Calculated properties

1. diamond (C), substitutional Mo, charge +1, spin 1/2, about C2v symmetry, nucleus: Mo with 12 C at 1.85 to 2.57 Å, part of the defect and with the most spin: PBEsol on HSE06 geometries Voronoi atomic spin population ρ 0.713 electrons
2. Ge–O bond cleavage by aqueous F⁻ in Ge(OH)3-OSiH3 (a cluster model of SiGe oxide), 2 additional explicit H₂O, etchant at 1 mol L⁻¹, associative reaction path: ωB97M-V/SMD//B3LYP-D4 (remark: this method missed its lab check; the change with temperature is unreliable) Gibbs energy of activation at 80 °C taken as the largest increase from the reactants or any preceding minimum 58.0 kJ/mol, log10(k_Eyring/s⁻¹) per bond at 80 °C with 1 mol/L etchant 4.3
3. OH-terminated amorphous SiO2 (4.1 OH nm⁻²), band of the antisymmetric Si-O stretch of O bonded to two Si (mixed with the O-C stretch of CH3 bonded to O; one mode per cell) at the reacting site after the step O-H* + Si(nPr)(OMe)3 → O-Si(OMe)3* + C3H8, lateral cell size 1.5 nm²: DFT (PBEsol) (remark: such values missed their lab check in r2SCAN+rVV10; one small patch, and a learned potential made the glass; the product may have lower forms) harmonic frequency 1117 1/cm
4. cubic O3Sc2 (Ia-3), substitutional Al on the Sc site neighboring an O vacancy defect, energetically preferred configuration in each charge state: HSE06 hybrid DFT (remark: the supercell may bias an open shell's anisotropy; not checked against measurements) min eig(Pij), elastic dipole tensor, q = +1, EF − E_VBM = 0 (positive for expansion) -11.0 eV, elastic dipole tensor, middle principal component, q = +1, EF at VBM, positive if the defect expands the lattice -7.7 eV, highest principal component of the elastic dipole tensor, P_max (charge state +1, Fermi level at the valence band maximum, positive for expansion of the host) -5.5 eV
5. zinc-blende GaP (F-43m), substitutional Mg on the Ga site neighboring an interstitial H atom, charge -1, spin 1/2, about Cs symmetry, nucleus: Ga with 4 P at 2.32 to 2.37 Å, 7.76 Å from the atom with the most spin: r2SCAN on HSE06 geometries (remark: this charge is never the stable one) Voronoi atomic spin population ρ 0.019 electrons
6. gaseous Sn(GeH3)Cl3, name: trichloro(germyl)tin: binary-encounter-Bethe (BEB) theory on G0W0 levels//ωB97X-D3(BJ) (remark: not checked against measurements) electron energy at the ionization cross section maximum 64 eV
7. an extra La atom in porous organosilicate glass (SiCOH) with two methyl groups to three Si, charge 0, mean over cells' lowest sites: r2SCAN meta-GGA (remark: the glass is a bond-switching model) QTAIM charge of La 1.93 e, net spin moment 1 μ_B
8. wurtzite AlN (P63mc), B on Al's site next to Be on Al's site, charge 0, spin 1/2, about C1 symmetry, nucleus: Be with 3 N at 1.70 to 1.71 Å, part of the defect, 2.74 Å from the atom with the most spin: DD-PBE0 on HSE06 geometries A_iso(⁹Be) 1.07 MHz, ⁹Be dipolar HFC constant A_dip (A∥ = A_iso + 2A_dip) -0.53 MHz, ⁹Be quadrupole coupling constant 2.13 MHz, Voronoi atomic spin population ρ 0.008 electrons